DFT results

Task: estimate the HSE06 result for an O vacancy in amorphous In-Zn oxide (In:Zn = 1:3) (remark: a learned potential made the glass; not checked against measurements; the RPA puts such levels lower in energy; some of its traps are shallow in r2SCAN, and may ionise in a larger cell).
Answer: inter-sample standard deviation of the +2/0 thermodynamic charge transition level, between the lowest-energy sites of each charge state 0.18 eV

Task: estimate the DD-PBE0 result for H_i in a-In-Ga-Zn-O (In:Ga:Zn = 5:1:6) (remark: a learned potential made the glass; not checked against measurements).
Answer: between-sample standard deviation of the +1/-1 thermodynamic transition level, with each charge state at its energetically most favorable site and the -1 state restricted to the hydride 0.11 eV

Q: What does DD-PBE0 give for oxygen vacancy in amorphous InGaZnO4 (cooling rate 270 K/ps) (remark: a learned potential made the glass; not checked against measurements)?
A: The inter-sample standard deviation of the +2/0 thermodynamic charge transition level, between the lowest-energy sites of each charge state is 0.22 eV.

Q: What does HSE06 (relaxed in HSE06) give for vacant O site in amorphous In–Ga oxide (In:Ga = 1:1) (remark: a learned potential made the glass; not checked against measurements; the RPA puts such levels lower in energy)?
A: The inter-sample standard deviation of the +2/0 thermodynamic charge transition level, between the lowest-energy sites of each charge state is 0.11 eV.

Task: estimate the r2SCAN result for H_i in a-In-Ga-Zn-O (In:Ga:Zn = 3:1:1) (remark: a learned potential made the glass; not checked against measurements; the RPA puts such levels lower in energy).
Answer: between-sample standard deviation of the +1/-1 thermodynamic transition level, with each charge state at its energetically most favorable site and the -1 state restricted to the hydride 0.10 eV

Task: estimate the HISS result for interstitial H in amorphous Ga-Zn oxide (Ga:Zn = 5:1) (remark: a learned potential made the glass; not checked against measurements).
Answer: between-sample standard deviation of the +1/-1 thermodynamic transition level, with each charge state at its energetically most favorable site and the -1 state restricted to the hydride 0.19 eV and inter-sample standard deviation of the +1/-1 thermodynamic charge transition level, between the lowest-energy sites of each charge state 0.15 eV

Task: estimate the r2SCAN result for H_i in a-In-Ga-Zn-O (In:Ga:Zn = 5:1:3) (remark: a learned potential made the glass; not checked against measurements; the RPA puts such levels lower in energy; some of its traps are shallow in r2SCAN, and may ionise in a larger cell).
Answer: inter-sample standard deviation of the +1/-1 thermodynamic charge transition level, between the lowest-energy sites of each charge state 0.07 eV

Q: What does HISS give for interstitial H in amorphous In-Ga-Zn oxide (In:Ga:Zn = 1:1:4) (remark: a learned potential made the glass; not checked against measurements)?
A: The between-sample standard deviation of the +1/-1 thermodynamic transition level, with each charge state at its energetically most favorable site and the -1 state restricted to the hydride is 0.16 eV.

Q: What does HSE06 (relaxed in HSE06) give for H_i in a-In-Ga-Zn-O (In:Ga:Zn = 3:1:2) (remark: a learned potential made the glass; not checked against measurements; the RPA puts such levels lower in energy)?
A: The between-sample standard deviation of the +1/-1 thermodynamic transition level, with each charge state at its energetically most favorable site and the -1 state restricted to the hydride is 0.08 eV.

Task: estimate the DD-PBE0 result for H interstitial in amorphous In-Zn-O (In:Zn = 1:1) (remark: a learned potential made the glass; not checked against measurements).
Answer: between-sample standard deviation of the +1/-1 thermodynamic transition level, with each charge state at its energetically most favorable site and the -1 state restricted to the hydride 0.13 eV

Q: What does HSE06 give for interstitial H in amorphous In-Ga oxide (In:Ga = 2:1) (remark: a learned potential made the glass; not checked against measurements; the RPA puts such levels lower in energy; some of its traps are shallow in r2SCAN, and may ionise in a larger cell)?
A: The inter-sample standard deviation of the +1/-1 thermodynamic charge transition level, between the lowest-energy sites of each charge state is 0.15 eV.

Q: What does HISS give for H interstitial in amorphous In-Zn-O (In:Zn = 2:1) (remark: a learned potential made the glass; not checked against measurements; some of its traps are shallow in r2SCAN, and may ionise in a larger cell)?
A: The inter-sample standard deviation of the +1/-1 thermodynamic charge transition level, between the lowest-energy sites of each charge state is 0.14 eV.

Q: What does HISS give for V_O in a-In-Ga-Zn-O (In:Ga:Zn = 2:3:1) (remark: a learned potential made the glass; not checked against measurements)?
A: The inter-sample standard deviation of the +2/0 thermodynamic charge transition level, between the lowest-energy sites of each charge state is 0.11 eV.

Q: What does r2SCAN give for H interstitial in amorphous Ga-Zn-O (Ga:Zn = 1:1) (remark: a learned potential made the glass; not checked against measurements; the RPA puts such levels lower in energy)?
A: The between-sample standard deviation of the +1/-1 thermodynamic transition level, with each charge state at its energetically most favorable site and the -1 state restricted to the hydride is 0.13 eV and the inter-sample standard deviation of the +1/-1 thermodynamic charge transition level, between the lowest-energy sites of each charge state is 0.14 eV.

Q: What does HISS give for a-Ga2O3:H_i (remark: a learned potential made the glass; not checked against measurements)?
A: The between-sample standard deviation of the +1/-1 thermodynamic transition level, with each charge state at its energetically most favorable site and the -1 state restricted to the hydride is 0.19 eV and the inter-sample standard deviation of the +1/-1 thermodynamic charge transition level, between the lowest-energy sites of each charge state is 0.17 eV.

Task: estimate the HSE06 result for H_i in a-In-Ga-Zn-O (In:Ga:Zn = 2:1:1) (remark: a learned potential made the glass; not checked against measurements; the RPA puts such levels lower in energy; some of its traps are shallow in r2SCAN, and may ionise in a larger cell).
Answer: inter-sample standard deviation of the +1/-1 thermodynamic charge transition level, between the lowest-energy sites of each charge state 0.18 eV

Q: What does r2SCAN give for H_i in a-In-Ga-Zn-O (In:Ga:Zn = 1:3:6) (remark: a learned potential made the glass; not checked against measurements; the RPA puts such levels lower in energy; some of its traps are shallow in r2SCAN, and may ionise in a larger cell)?
A: The inter-sample standard deviation of the +1/-1 thermodynamic charge transition level, between the lowest-energy sites of each charge state is 0.24 eV.

Q: What does r2SCAN give for H_i in a-In-Ga-Zn-O (In:Ga:Zn = 3:2:1) (remark: a learned potential made the glass; not checked against measurements; the RPA puts such levels lower in energy)?
A: The between-sample standard deviation of the +1/-1 thermodynamic transition level, with each charge state at its energetically most favorable site and the -1 state restricted to the hydride is 0.14 eV.

Task: estimate the HSE06 (relaxed in HSE06) result for V_O in a-In-Ga-Zn-O (In:Ga:Zn = 4:2:3) (remark: a learned potential made the glass; not checked against measurements; the RPA puts such levels lower in energy).
Answer: inter-sample standard deviation of the +2/0 thermodynamic charge transition level, between the lowest-energy sites of each charge state 0.11 eV

Q: What does r2SCAN give for H interstitial in amorphous Ga-Zn-O (Ga:Zn = 1:5) (remark: a learned potential made the glass; not checked against measurements; the RPA puts such levels lower in energy; some of its traps are shallow in r2SCAN, and may ionise in a larger cell)?
A: The inter-sample standard deviation of the +1/-1 thermodynamic charge transition level, between the lowest-energy sites of each charge state is 0.10 eV.

Q: What does DD-PBE0 give for H interstitial in amorphous In-Zn-O (In:Zn = 1:5) (remark: a learned potential made the glass; not checked against measurements; some of its traps are shallow in r2SCAN, and may ionise in a larger cell)?
A: The inter-sample standard deviation of the +1/-1 thermodynamic charge transition level, between the lowest-energy sites of each charge state is 0.24 eV.

Q: What does r2SCAN give for interstitial H in amorphous In-Ga-Zn oxide (In:Ga:Zn = 1:4:1) (remark: a learned potential made the glass; not checked against measurements; the RPA puts such levels lower in energy; some of its traps are shallow in r2SCAN, and may ionise in a larger cell)?
A: The inter-sample standard deviation of the +1/-1 thermodynamic charge transition level, between the lowest-energy sites of each charge state is 0.12 eV.

Task: estimate the r2SCAN result for H interstitial in amorphous In-Zn-O (In:Zn = 1:2) (remark: a learned potential made the glass; not checked against measurements; the RPA puts such levels lower in energy; some of its traps are shallow in r2SCAN, and may ionise in a larger cell).
Answer: inter-sample standard deviation of the +1/-1 thermodynamic charge transition level, between the lowest-energy sites of each charge state 0.09 eV

Q: What does HISS give for V_O in a-In-Ga-Zn-O (In:Ga:Zn = 1:1:2) (remark: a learned potential made the glass; not checked against measurements)?
A: The inter-sample standard deviation of the +2/0 thermodynamic charge transition level, between the lowest-energy sites of each charge state is 0.18 eV.